Simulation summary

Z-phase CrNbN, +1% axial strain in the [001] direction / PBEsol+DMFT / maximum PM-phase persistent d-shell moment 0.088 μ_B / largest instantaneous d-shell moment m_inst 1.918 μ_B / mass enhancement m*/m 1.222
FeCoSb (No. 129) / GGA-PBEsol (remark: doubtful: two programs disagree under PBEsol) / total magnetic moment per atom 0.84 Bohr magnetons per atom
InYO3 (No. 62), 3 GPa / r²SCAN / lowest ω_opt(Γ) (< 0 if imaginary) 36.23 cm^-1 / mean clamped-ion dielectric constant 4.207 / n∞ (orientational average) 2.051
ZnPtSc (No. 63) / vdW-DF2 / theoretical Eg 0.00 eV
SrLi2SiO4 (No. 121) / evGW@r2SCAN / theoretical Eg^dir 8.965 eV
ScInN2 (R3m) / rSCAN (remark: doubtful: it includes the strain energy of another functional's geometry) / formation energy per atom -1.00 eV atom⁻¹
V3S2Se3Te (No. 8) / optPBE-vdW / N(E) within ~0.4 eV of EF 0.509 states/eV per atom / spin polarization around the Fermi energy -29.84 % / max. atomic spin moment ms 0.827 μ_B
Al2W3Si4 (No. 5) / revTPSS / N(E) within ~0.2 eV of EF 0.411 states/eV per atom
AlCuPt2 (No. 123) / vdW-DF-cx / atomic volume 13.9 Å3/atom
MoTeS4 (No. 10) / r2SCAN+rVV10 / density 4.299 g/cc / mean NN distance 2.487 Å / average distance d_avg from Te to the 6 nearest atoms 2.604 Å / average distance d_avg from Mo to the 6 nearest atoms 2.475 Å
BaAu2BP (I4mm) / SevenNet-l3i5 (machine-learned potential) (remark: doubtful: it relaxed to a cell whose proportions differ from the given one's by over 8%) / atomic volume 22.4 Å3/atom
HfY3N4 (No. 65) / r2SCAN-L / formation energy per atom -1.94 eV atom⁻¹